1. In3AsSe3 in Cm: r2SCAN+rVV10 formation energy -0.57 eV/atom
2. GaZn₃S₄Cl in P-4, no. 81: r2SCAN+rVV10 bulk modulus B 39 GPa